First-principles data

* LaFeAsO (P4/nmm), at 600 K: r²SCAN phonon frequency below which 50% of the heat is carried 64 cm^-1, phonon frequency below which 90% of the heat is carried 334 cm^-1